Calculated properties

At the r2SCAN molecular dynamics level, the recoil ejection of Cu from the surface of clean Cu(110) surface (kick 25° from the outward normal at a random open azimuth to the Cu atom, which has 7 Cu-Cu bonds to the surface and is outermost, 0.72 nm² cell at 0 K, one trajectory after a recoil of 6.516 eV) shows a backward pull on the Cu atom 13.26 fs into the trajectory of 1.28 eV/Å, a backward pull on the Cu atom 26.16 fs into the trajectory of 1.62 eV/Å, a backward pull on the Cu atom 42.32 fs into the trajectory of 1.82 eV/Å, a backward pull on the Cu atom 57.3 fs into the trajectory of 1.45 eV/Å, a backward pull on the Cu atom 78.98 fs into the trajectory of 1.37 eV/Å and a backward pull on the Cu atom 102.49 fs into the trajectory of 1.14 eV/Å.